Computed values

According to r²SCAN+D3(BJ)-ATM, Zr4Au4AlGa3 (P-43m) has a heat of formation of -0.6 eV atom⁻¹.
At the PET-OMAD-S (machine-learned potential) level, Ca6SiGeN6 (R3, rhombohedral) shows a heat of formation of -1.1 eV atom⁻¹.